monoclinic Co3Si4 (space group C2/m) by r²SCAN => per-atom electron population of the occupied Co(3d) states 8.0, centre of gravity of the occupied Co 3d states with respect to the Fermi energy -2.21 eV, per-atom electron population of the occupied Si(3p) states 2.7, centre of gravity of the occupied Si 3p states with respect to the Fermi energy -4.25 eV
tetragonal Ga2Nb2Hf (space group P4/mbm) by r²SCAN => 400–700 nm absorption cross section per volume of a sphere in water in the small-particle limit 13 μm²/μm³, 700–1350 nm absorption cross section per volume of a sphere in water in the small-particle limit 6.3 μm²/μm³
triclinic Ag3Cr(NH3)6(CN)6·2H2O (space group P-1) by r2SCAN+rVV10 => per-atom electron population of the occupied Ag(4d) states 9.7, centroid of the occupied Ag 4d PDOS (E_VBM = 0) -3.00 eV, per-atom electron population of the occupied Cr(3d) states 4.2, centroid of the occupied Cr 3d PDOS (E_VBM = 0) -2.04 eV, per-atom electron population of the occupied C(2p) states 2.6, centroid of the occupied C 2p PDOS (E_VBM = 0) -3.61 eV
tetragonal W3Nb (space group P4/mmm) by r²SCAN => R at λ = 450 nm 53 %, R at λ = 550 nm 55 %, R at λ = 633 nm 59 %, R at λ = 650 nm 60 %
Li2CaMoF8 (space group I-4) by r2SCAN+U => effective mass of conduction electrons within the a–b plane 6.1 m0
RbTlY2S4 (space group P-6m2) by r2SCAN+rVV10 shifted to the HSE06 gap => optical absorption edge at 1 μm⁻¹ (direct transitions only) 3.67 eV, computed offset of the absorption onset above the band gap 0.87 eV, optical absorption edge at 10 μm⁻¹ (direct transitions only) 3.91 eV, 589 nm absorption coefficient due to k-conserving transitions 0.00 per μm, maximum theoretical PV efficiency for a 0.5-micrometer-thick absorber (direct absorption only) 0.5 %
monoclinic WNb6Ta3 (space group P21/m) by r²SCAN => mean atomic volume 17.8 Å³/atom
double perovskite RuHoSr2O6 by r²SCAN => stiffness coefficient c44 71.0 GPa, stiffness coefficient c55 64.2 GPa, stiffness coefficient c66 96.9 GPa, stiffness coefficient c15 -3.0 GPa, stiffness coefficient c25 2.2 GPa, stiffness coefficient c35 -1.2 GPa
trigonal BiPbCsI6 (space group P312) by r2SCAN+rVV10 shifted to the HSE06 gap => optical absorption edge at 1 μm⁻¹ (direct transitions only) 3.43 eV, computed offset of the absorption onset above the band gap 0.18 eV, optical absorption edge at 10 μm⁻¹ (direct transitions only) 3.66 eV, 589 nm absorption coefficient due to k-conserving transitions 0.00 per μm, maximum theoretical PV efficiency for a 0.5-micrometer-thick absorber (direct absorption only) 1.7 %
CaSi (space group Cmcm) by r²SCAN => per-atom electron population of the occupied Si(3p) states 3.6, centre of gravity of the occupied Si 3p states with respect to the Fermi energy -2.68 eV
AgZn2F5 (space group Cmcm) by r²SCAN => hole eff. mass (a direction) 1.5 m0, hole eff. mass (c direction) 18 m0
tetragonal Pd4EuLaP4 (space group P4/mmm) by r²SCAN => magnetic moment 0.00 μ_B/atom